| formula | functional | activated dopant concentration at the surface [10¹⁹ cm⁻³] |
|---|---|---|
| 60 nm P-doped Ge (2×10¹⁹ cm⁻³) on Ga-doped Ge (1×10¹⁶ cm⁻³) after annealing at 633 °C for 27 s | VASP (r²SCAN) with the Fermi model | 1.93 |